Computed values

With r2SCAN, we obtain for Au4BC in P4/mmm, #123 a ΔHf of 1.16 eV per atom.
With PBE0, we obtain for Tl3PS3 in R3m, #160 a calculated electronic band gap of 1.78 eV.
Calculations on Zn3HgS3Se in P3m1, #156 with LDA yield a ΔHf of -0.68 eV per atom.
With r2SCAN+D4, we obtain for CuC4N2H4Cl2 in C2/m, #12 (external pressure of 1.5 GPa) a largest local magnetic moment (spin contribution) of 0.608 μB.
Calculations on Sn2OFI in Cmme, #67 with r2SCAN yield a cell volume per atom of 22.4 Å³/atom.
Calculations on NiMo3 in Pm-3n, #223 with SOGGA yield a cell volume per atom of 14.0 Å³/atom.
Calculations on Ga3RuCaLi in R3m, #160 (ε_biax = +1.5% in the (0001) plane, all other strains zero) with LDA yield a DOS within ~0.2 eV of EF of 0.645 states/eV per atom.
With PET-OMAD-S (machine-learned potential), we obtain for La3In2Ga in P-3m1 an elastic constant C11 of 75.47 GPa, an elastic constant C12 of 50.52 GPa, an elastic constant C13 of 31.26 GPa, an elastic constant C33 of 94.71 GPa and an elastic constant C44 of 4.09 GPa.
Calculations on MgY3N in Pm-3m with WC yield an incompressibility of 78 GPa.
With r2SCAN, we obtain for Cd4SSeTe2 in R-3m (at 1.5 GPa) a lowest optical phonon frequency at Γ (imaginary shown as negative) of 37.15 cm^-1.
Calculations on Be3Cd2STe4 in R3m, #160 with HSE06 yield a calculated minimum vertical band gap of 1.378 eV.
With LDA, we obtain for GaIn3P3Sb in Cm, #8 (remark: doubtful: it includes the strain energy of another functional's geometry) a ΔHf of -0.15 eV per atom.
Calculations on GaAl2As3 in P3m1 (+1% biaxial strain in the (10-10) plane) with r2SCAN yield a calculated electronic band gap of 1.46 eV.
With HSE06, we obtain for MoP in P-6m2, #187 (-2% (11-20) biaxial strain) a lowest optical phonon frequency at Γ (imaginary shown as negative) of 438.5 cm^-1.
With PBEsol, we obtain for MoSi2-type PdZr2 in I4/mmm, #139 a ΔHf of -0.50 eV per atom.
With LDA, we obtain for In6N2PAs3 in P3m1, #156 a DOS within ~0.4 eV of EF of 0.106 states/eV per atom.